1. YCaTe2 (P4/nmm, No. 129): r2SCAN+rVV10 cell volume per atom 30.2 Å³ per atom